Simulation summary

RPBE gives grain boundary diffusion of Ti in bcc W along the Σ3(111)[1-10] symmetric tilt boundary (remark: the same calculation in r2SCAN missed its lab check) a migration energy of the Ti–vacancy pair on W sites along [1-10] of 1.80 eV, a migration energy of the Ti–vacancy pair on W sites along [11-2] of 1.80 eV, a Ti interstitial/interstitialcy migration energy, [1-10] direction of 1.47 eV and a Ti interstitial/interstitialcy migration energy, [11-2] direction of 1.47 eV.